We ran r2SCAN on tetragonal Au$_{5}$Zn$_{4}$Al (P4/mmm) (at the lattice parameters of Pd$_{5}$Zn$_{4}$Al) and found that its mean nearest-neighbour distance is 2.623 angstrom and its Au-site bond length averaged over the 14 nearest neighbours is 2.804 angstrom. When SrPb2Te3 (P-3m1) (on the lattice of SrCa2Te3) is calculated with r2SCAN, the mean nearest-neighbour distance is 3.240 angstrom and the Pb-site bond length averaged over the 6 nearest neighbours is 3.233 angstrom. When orthorhombic Pt$_{3}$Fe$_{3}$Cu$_{2}$ (Cmmm) (at the lattice parameters of Ni$_{3}$Fe$_{3}$Cu$_{2}$) is calculated with r2SCAN, the mean nearest-neighbour distance is 2.465 angstrom and the Pt-site bond length averaged over the 12 nearest neighbours is 2.528 angstrom. We ran r2SCAN on tetragonal MgCd$_{2}$Zn$_{2}$O$_{5}$ (I$\bar{4}$m2) (under biaxial strain of +1.6% in the (001) plane, other dimensions fixed) and found that its mean nearest-neighbour distance is 2.048 angstrom, its shortest Cd–neighbor distance in the first coordination shell is 2.216 angstrom and its longest Cd–neighbour distance in the first coordination sphere is 2.219 angstrom. We ran HSE06 on hexagonal CsY$_{2}$TlTe$_{4}$ (P$\bar{6}$m2) (under biaxial strain of +2.4% in the (0001) plane, other dimensions fixed) and found that its mean nearest-neighbour distance is 3.279 angstrom, its shortest Tl–neighbor distance in the first coordination shell is 3.570 angstrom and its longest Tl–neighbour distance in the first coordination sphere is 3.570 angstrom. When hexagonal Zr$_{5}$Sb$_{4}$ (P6$_{3}$/mcm) (under biaxial strain of -3% in the (11$\bar{2}$0) plane, other dimensions fixed) is calculated with r2SCAN, the mean nearest-neighbour distance is 2.857 angstrom, the shortest Zr–neighbor distance in the first coordination shell is 2.817 angstrom and the longest Zr–neighbour distance in the first coordination sphere is 3.079 angstrom. When orthorhombic Zr$_{3}$Sn (Cmcm) (at the lattice parameters of Ti$_{3}$Sn) is calculated with r2SCAN, the mean nearest-neighbour distance is 2.811 angstrom and the Zr-site bond length averaged over the 12 nearest neighbours is 2.940 angstrom. When orthorhombic SrPdNiGa$_{5}$ (Imm2) (sheared by +6.75% between the [100] and [001] axes) is calculated with PBEsol, the mean nearest-neighbour distance is 2.487 angstrom, the shortest Ni–neighbor distance in the first coordination shell is 2.270 angstrom and the longest Ni–neighbour distance in the first coordination sphere is 2.565 angstrom. We ran PBEsol on In8As7Sb (R3) (+3% uniaxial strain along [11-20], other dimensions held) and found that its mean nearest-neighbour distance is 2.655 angstrom, its shortest In–neighbor distance in the first coordination shell is 2.636 angstrom and its longest In–neighbour distance in the first coordination sphere is 2.889 angstrom. When orthorhombic V$_{2}$Pt$_{3}$ (Cmcm) (at the lattice parameters of V$_{2}$Ni$_{3}$) is calculated with r2SCAN, the mean nearest-neighbour distance is 2.495 angstrom and the Pt-site bond length averaged over the 12 nearest neighbours is 2.538 angstrom. We ran r2SCAN on orthorhombic Sr$_{3}$SiO (Pnma) (sheared by +1.5% between the [100] and [010] axes) and found that its mean nearest-neighbour distance is 2.684 angstrom, its shortest Si–neighbor distance in the first coordination shell is 3.185 angstrom and its longest Si–neighbour distance in the first coordination sphere is 3.573 angstrom. When trigonal BaTaCoO$_{6}$ (P312) (at the lattice parameters of BaTaRhO$_{6}$) is calculated with PBEsol, the mean nearest-neighbour distance is 1.985 angstrom and the Co-site bond length averaged over the 6 nearest neighbours is 1.876 angstrom. When Cu2NiAl3 (P4/mmm) (on the lattice of Ru2NiAl3) is calculated with r2SCAN, the mean nearest-neighbour distance is 2.540 angstrom and the Cu-site bond length averaged over the 14 nearest neighbours is 2.739 angstrom. We ran PBEsol on CoPt2Pd (P4/mmm) (spins up-up-down-down) and found that its mean nearest-neighbour distance is 2.622 angstrom. When monoclinic Mn$_{3}$AsCl$_{2}$Br (Pm) (at the lattice parameters of Cd$_{3}$AsCl$_{2}$Br) is calculated with PBEsol, the mean nearest-neighbour distance is 2.492 angstrom and the Mn-site bond length averaged over the 4 nearest neighbours is 2.569 angstrom. We ran r2SCAN+D3(BJ) on trigonal CdGeTeO$_{6}$ (P$\bar{3}$1m) (under biaxial strain of -1.5% in the (0001) plane, other dimensions fixed) and found that its mean nearest-neighbour distance is 1.939 angstrom, its shortest Ge–neighbor distance in the first coordination shell is 1.896 angstrom and its longest Ge–neighbour distance in the first coordination sphere is 1.896 angstrom. We ran r2SCAN on monoclinic Ag$_{2}$SiTe$_{3}$ (Cm) (sheared by +2.25% between the [100] and [010] axes) and found that its mean nearest-neighbour distance is 2.598 angstrom, its shortest Te–neighbor distance in the first coordination shell is 2.473 angstrom and its longest Te–neighbour distance in the first coordination sphere is 2.974 angstrom. When rhombohedral CdSnSTe (R3m) (at the lattice parameters of PbSnSTe) is calculated with r2SCAN, the mean nearest-neighbour distance is 2.856 angstrom and the Cd-site bond length averaged over the 6 nearest neighbours is 3.104 angstrom. We ran r2SCAN on cubic Mg$_{6}$BiSbN (F$\bar{4}$3m) (under biaxial strain of +3% in the (001) plane, other dimensions fixed) and found that its mean nearest-neighbour distance is 2.417 angstrom, its shortest Sb–neighbor distance in the first coordination shell is 3.209 angstrom and its longest Sb–neighbour distance in the first coordination sphere is 3.255 angstrom. We ran r2SCAN on In2CoAu3Sn3 (P3m1) (on the lattice of In2AgAu3Sn3) and found that its mean nearest-neighbour distance is 2.784 angstrom and its Co-site bond length averaged over the 10 nearest neighbours is 3.030 angstrom. We ran r2SCAN on monoclinic Ag$_{6}$Cu (C2/m) (sheared by +5.4% between the [100] and [010] axes) and found that its mean nearest-neighbour distance is 2.723 angstrom, its shortest Cu–neighbor distance in the first coordination shell is 2.701 angstrom and its longest Cu–neighbour distance in the first coordination sphere is 2.938 angstrom. We ran PBEsol on rhombohedral Sr$_{8}$Ir$_{4}$Fe$_{3}$Co (R3m) (at the lattice parameters of Sr$_{8}$Ir$_{4}$CoPt$_{3}$) and found that its mean nearest-neighbour distance is 2.816 angstrom and its Fe-site bond length averaged over the 3 nearest neighbours is 2.492 angstrom. When tetragonal CrPd$_{6}$Zn (P4/mmm) (spin spiral, turn angle 120°) is calculated with PBEsol, the mean nearest-neighbour distance is 2.695 angstrom. When MoRu6Co (Cmm2) (+1.6% uniaxial strain along [010], other dimensions held) is calculated with r2SCAN, the mean nearest-neighbour distance is 2.640 angstrom, the shortest Ru–neighbor distance in the first coordination shell is 2.630 angstrom and the longest Ru–neighbour distance in the first coordination sphere is 2.779 angstrom.